First-principles data

transition-state theory on HSE06-D3(BJ)//r2SCAN+rVV10 gives bis(cyclopentadienyl)cobalt adsorbed on a full inhibitor layer of acetic acid (bound by AcOH + OH* → C2H3O2* + H2O; 0.7 per nm²) on methylated amorphous SiO2 as a model for SiOCH, with 2.8 Si–CH3 nm⁻² and 1.4 OH nm⁻² (lateral cell area: 1.45 nm²) (remark: not checked against measurements; one patch of a glass that a learned potential made; the slab may have a lower form; with estimated vibrations) an activation energy of non-dissociative desorption at 250 °C (Arrhenius) of 0.51 eV, a log10(k_des/s⁻¹) for molecular desorption at 150 °C of 10.0, a log10(k_des/s⁻¹) for molecular desorption at 250 °C of 11.2 and a log10(k_des/s⁻¹) for molecular desorption at 350 °C of 12.0.